First-principles data

Crystal & Symmetry & System & Functional & Typical d$_{NN}$(Ge–Ge) [Å] & Typical separation of Ge from its nearest Sc neighbour [Å] & Typical separation of Ge from its nearest Al neighbour [Å] & Typical d$_{NN}$(Sc–Sc) [Å] & Typical separation of Sc from its nearest Al neighbour [Å] & Typical d$_{NN}$(Al–Al) [Å] \\
\hline
cubic Al$_3$Sc & Pm-3m, cubic & randomly distributed Ge_Al substitutional defects, 12.0 defects per 100 lattice sites, i.e. 16% of the Al sublattice & PBEsol & 3.02 & 2.81 & 2.85 & 3.99 & 2.86 & 2.84 \\